r2SCAN+D3(BJ)-ATM predicts that Li3Ti3Ir3Sn2Si (Imm2) (remark: doubtful) has an average electron effective mass of 0.91 m_e.

r2SCAN predicts that SrGaAlS4 (P4/nbm) has an average electron effective mass of 0.40 m_e.